Pt-Ni-Ga compound PtNi2Ga in I-4m2, No. 119, neutral V_{Ni} center (site 1 of 2), 32-atom cell by MS-PBEl → near-Fermi-level density of states (DOS, window half-width ≈ 0.4 eV) 1.122 states/eV per atom
Pt4SSe5Te2 in P1, No. 1, neutral Pt_{Te} center (site 1 of 2), 24-atom cell, from the pure elements by HSE06 hybrid DFT (remark: doubtful: it includes the strain energy of another functional's geometry) → defect formation enthalpy ΔHf 1.11 eV
HgZnSSe in Cm, No. 8, N_{S} center (next to 1 Hg and 3 Zn), 1 in 9 by DFT-LDA (remark: doubtful: it includes the strain energy of another functional's geometry) → substitutional energy 2.66 eV
PtPd3As in C2/m by LAK → calculated energy gap 0.00 eV
Hf3Ti2C2N3 in R-3m, No. 166, neutral V_{Hf} center (next to 6 N), 40-atom cell, from the pure elements by SevenNet-l3i5 (machine-learned potential) → defect formation enthalpy ΔHf 2.82 eV
Hf10In3Sb3 (hafnium indium antimonide) in P-62m, No. 189, Zn_{In} center, 1 in 6 by HSE06 hybrid DFT → substitutional energy 0.06 eV
CsK2NaAu2As2 in Pm by PBE0 → calculated energy gap 1.75 eV
La-Ga-Al compound LaGa6Al in P4/mmm, No. 123, Sn_{Ga} center (next to 2 Al and 3 Ga), 1 in 24 by HSE06 hybrid DFT → substitutional energy 0.59 eV
germanium(II) telluride, neutral V_{Ge} center in a sheet, 36-atom cell, Ge-rich by HSE06 hybrid DFT (remark: doubtful: it includes the strain energy of another functional's geometry) → defect formation enthalpy ΔHf 1.04 eV
Ag2CuInSe4 (silver copper indium selenide) in I-42m, No. 121, (100) facet, 14.2 Å film by r2SCAN+SOC → near-Fermi-level density of states (DOS, window half-width ≈ 0.2 eV) 0.489 states/eV per atom
Y-Cu-Al compound Y3Cu2Al in P4/mmm, No. 123 by DFT-LDA (remark: doubtful: it includes the strain energy of another functional's geometry) → formation energy per atom -0.30 eV per atom
NaZn2GaO4 (sodium zinc gallium oxide) in I-42m, No. 121 by DFT (PBEsol) → average high-frequency dielectric constant 4.014, orientationally averaged refractive index in the long-wavelength limit 2.004
Pt-Ni-Al compound Pt3NiAl4 in P4/mmm, No. 123, Cu_{Pt} center (14-fold site), 1 in 12 by GAM (remark: doubtful: it includes the strain energy of another functional's geometry) → substitutional energy 1.18 eV
MgHf4InN2 (magnesium hafnium indium nitride) in P-6m2, No. 187, (11-20) facet, 6.4 Å film by PET-OMat-S (machine-learned potential) → surface energy per unit area 1.66 J m⁻²
La-Zn-Sn compound La2Zn5Sn in P2_1/m, No. 11, Ca_{La} center (15-fold site), 1 in 8 by DFT (PBEsol) → near-Fermi-level density of states (DOS, window half-width ≈ 0.4 eV) 0.483 states/eV per atom
BaMgTe2O7 in Ama2, Na substituting for Ba, 1 in 4 by r2SCANh → calculated largest gap near EF 3.056 eV, calculated energy gap between occupied and unoccupied states 0.315 eV, total spin magnetic moment of the cell 1 μ_B, largest local magnetic moment (spin contribution) 0.272 μ_B